Simulation summary

Within PET-OMat-S (machine-learned potential), cubic Sr$_2$CoNbO$_6$ (space group Fm$\bar{3}$m) is found to have a compression modulus of 155 GPa.

trigonal MgMnTeO$_6$ (space group P312) (at 8 gigapascals) was studied in mTASK (remark: not the ground state), where its net spin moment equals 0.3 μ_B/atom.

Within r²SCAN, BiInCs2I6 (space group Fm-3m) ((111) in-plane biaxial strain of +1.5%) is found to have a calculated band gap of 0.6 eV.

WPdSi (space group Pnma) was studied in vdW-DF3-opt1, where its ΔE$_f$ equals -0.2 eV/atom.